Calculated properties

Q: What does r2SCAN+U give for tetragonal Rb₄LiNp₃O₁₂ (I4/mmm, no. 139)?
A: The size of the Li NMR quadrupolar coupling C_Q is 0.013 MHz and the frequency of the uppermost Li NQR line is 0.007 MHz.